[r2SCAN+rVV10] benzaldehyde adsorbed on bare Cu(111), molecular adsorption, coverage 1.14 nm⁻²: shortest bond from adsorbate C to surface Cu = 2.17 Å, shortest bond from adsorbate O to surface Cu = 2.04 Å, largest change in C-O bond length on adsorption = 0.065 Å, largest change in C-C bond length on adsorption = 0.039 Å